Computed values

Within mTASK, NaScO₂ (R-3m, no. 166) (remark: doubtful) is found to have a hole effective mass mh* harmonically averaged over directions of 1.149 m_e.